formula; space group; case; method; harmonic average of the effective mass of holes over crystal directions [m0]; median optical transition energy [eV]
tetragonal Al2GeS; I-42d, #122; at 2 GPa; PBEsol; 0.528; 3.658